Crystal & Symmetry & Method & Calculated band gap [eV] \\
\hline
monoclinic Bi3SeS3 & P2_1/m & PBEsol & 0.00 \\
monoclinic CoSI & C2/m & HSE06 & 1.37 \\